First-principles data

tungsten pentoxide (P2/m) / r2SCAN+U / mean Bader basin volume (W) 10.2 Å³ / mean Bader basin volume (O) 14.2 Å³
Ag₅CuF₆ (P1̄) / r2SCAN / mean Bader basin volume (Ag) 17.6 Å³ / mean Bader basin volume (Cu) 8.7 Å³ / mean Bader basin volume (F) 11.7 Å³
Ca₄ReN₅ (I4) / r2SCAN / mean Bader basin volume (Ca) 12.0 Å³ / mean Bader basin volume (Re) 11.6 Å³ / mean Bader basin volume (N) 15.7 Å³
Ba2AgAuSb2 (P-6m2) / r2SCAN+rVV10 / mean Bader basin volume (Ba) 27.8 Å³ / mean Bader basin volume (Ag) 26.3 Å³ / mean Bader basin volume (Au) 30.3 Å³ / mean Bader basin volume (Sb) 36.6 Å³
SrZn₂GeSi (I4mm) / r2SCAN / mean Bader basin volume (Sr) 18.5 Å³ / mean Bader basin volume (Zn) 16.5 Å³ / mean Bader basin volume (Ge) 24.2 Å³ / mean Bader basin volume (Si) 22.4 Å³
KIn₂PuI₆ (R3) / r2SCAN+U / mean Bader basin volume (K) 23.4 Å³ / mean Bader basin volume (In) 34.4 Å³ / mean Bader basin volume (Pu) 23.3 Å³ / mean Bader basin volume (I) 55.5 Å³
W₇Mo (R3̄m) / r2SCAN / mean Bader basin volume (W) 16.0 Å³ / mean Bader basin volume (Mo) 14.8 Å³
Li₄PtIrO₆ (C2) / r2SCAN / mean Bader basin volume (Li) 3.0 Å³ / mean Bader basin volume (Pt) 12.2 Å³ / mean Bader basin volume (Ir) 12.1 Å³ / mean Bader basin volume (O) 12.4 Å³
TiIr2 (Cmmm) / r2SCAN / mean Bader basin volume (Ti) 8.7 Å³ / mean Bader basin volume (Ir) 17.4 Å³
C₁₈H₁₅FO (Pc) / r2SCAN+rVV10 / mean Bader basin volume (C) 10.5 Å³ / mean Bader basin volume (H) 6.4 Å³ / mean Bader basin volume (O) 13.8 Å³ / mean Bader basin volume (F) 14.5 Å³
Cu2Si2As3P (C2) / r2SCAN / mean Bader basin volume (Cu) 14.8 Å³ / mean Bader basin volume (Si) 13.1 Å³ / mean Bader basin volume (As) 25.4 Å³ / mean Bader basin volume (P) 24.7 Å³
BaPdZnSn2 (I-4m2) / r2SCAN / mean Bader basin volume (Ba) 27.3 Å³ / mean Bader basin volume (Pd) 24.2 Å³ / mean Bader basin volume (Zn) 18.6 Å³ / mean Bader basin volume (Sn) 28.2 Å³
B2 YMg / r2SCAN / mean Bader basin volume (Y) 23.7 Å³ / mean Bader basin volume (Mg) 31.8 Å³
CaNi₄P₃ (P4/mmm) / r2SCAN / mean Bader basin volume (Ca) 11.6 Å³ / mean Bader basin volume (Ni) 11.4 Å³ / mean Bader basin volume (P) 16.0 Å³
Rb₂Li₃I₅ (C2/m) / r2SCAN+rVV10 / mean Bader basin volume (Rb) 29.5 Å³ / mean Bader basin volume (Li) 4.2 Å³ / mean Bader basin volume (I) 56.5 Å³
Pb2(AsF6)(HF2)F2 (P-1) / r2SCAN+rVV10 / mean Bader basin volume (Pb) 21.0 Å³ / mean Bader basin volume (As) 5.0 Å³ / mean Bader basin volume (H) 0.8 Å³ / mean Bader basin volume (F) 13.7 Å³